Simulation summary

Compound & Symmetry & Case & Method & Remark & Defect contribution to the mean phonon scattering rate at 2 THz [ns⁻¹] & Defect contribution to the mean phonon scattering rate at 3 THz [ns⁻¹] & Defect contribution to the mean phonon scattering rate at 4 THz [ns⁻¹] & Defect contribution to the mean phonon scattering rate at 6 THz [ns⁻¹] & Defect contribution to the mean phonon scattering rate at 8 THz [ns⁻¹] & Defect contribution to the mean phonon scattering rate at 12 THz [ns⁻¹] \\
\hline
3C-carborundum & No. 216 & substitutional scandium on the silicon site, charge -1, defect conc. 1E20 cm-3, w/o free-carrier scattering & PBEsol (partly with r²SCAN force constants) + T-matrix and Boltzmann transport & the same calculation in r2SCAN missed its lab check on dopants that give free carriers; the defect's scattering is probably a little low; from a small supercell, whose images affect the defect strongly & 0.29 & 1.9 & 11 & 280 & 110 & 53 \\